Calculated properties

compound, space group, system, method, result
orthorhombic Sc3SbIn2F14, "Imm2, orthorhombic", at 10 GPa, r²SCAN, electron band mass 3.02 mₑ
double perovskite Ca2CoTeO6, -, spins ferromagnetic, HSE, magnetic moment 0.3 μB/atom